Crystal; Symmetry; Case; Functional; Remark; ⁶⁹Ga quadrupole coupling constant [MHz]; Spin density integrated over the atom's Voronoi cell [electrons]
InGaZnO₄; P2/m, #10; Al substituting for Ga complexed with a Zn antisite on the Ga site, Ga and Zn ordered in rows, charge 0, spin 1/2, about Cs symmetry, nucleus: Ga with 5 O at 1.88 to 2.19 Å, 4.06 Å from the atom with the most spin, mean of 2 alike; DD-PBE0 on HSE06 geometries; -; 11.7; 0.000
hexagonal GaN; -; Al substituting for Ga complexed with the N self-interstitial, charge +2, spin 1/2, about C1 symmetry, nucleus: Ga with 4 N at 1.88 to 2.12 Å, 2.62 Å from the atom with the most spin; r²SCAN on HSE06 geometries; -; 78.0; 0.023
β-Ga2O3; C2/m; interstitial Ga, charge +2, spin 1/2, about Cs symmetry, nucleus: Ga with 4 O at 1.82 to 2.13 Å and 1 Ga at 2.49 Å, part of the defect and with the most spin; DD-PBE0 on HSE06 geometries; this charge is never the stable one; -17.7; 0.290
alpha-quartz SiO2; P3221; C on O's site next to Ga on Si's site, charge 0, spin 1/2, about C1 symmetry, nucleus: Ga with 2 O at 1.75 to 1.77 Å and 1 C at 1.89 Å, part of the defect, 1.89 Å from the atom with the most spin; DD-PBE0 on HSE06 geometries; -; 118; 0.004
HfZrO₄; Pc, #7; Ga substituting for Hf, polar orthorhombic phase, Hf and Zr in alternate (001) planes, charge -2, spin 1/2, about C1 symmetry, nucleus: Ga with 3 O at 1.96 to 2.12 Å, part of the defect and with the most spin; PBEsol on HSE06 geometries; this charge is never the stable one; 16.0; 0.421